Simulation summary

| crystal | space group | functional | bulk modulus B [GPa] |
|---|---|---|---|
| FeCoNiAl | F-43m | r2SCAN meta-GGA | 182 |